DFT results

Calculations on an O atom (bonded to 2 Ga and 1 Zn; 2.94 Å from the defect) at an O vacancy (charge 0; the missing O was bonded to 1 In, 1 Ga and 2 Zn; nearest metals In at 1.6 Å, Zn at 1.8 Å, Ga at 2.3 Å, Zn at 2.8 Å and Ga at 3.4 Å) in amorphous InGaZnO4 (cooled at 270 K/ps) with r²SCAN (remark: not checked against measurements; a learned potential made the glass; with the core hole its sign may differ) yield an initial-state ΔBE(O 1s) vs. the O mean in the defect-free film of 0.06 eV and an O 1s binding energy shift without final-state effects, relative to the same atom in the absence of the defect of 0.22 eV.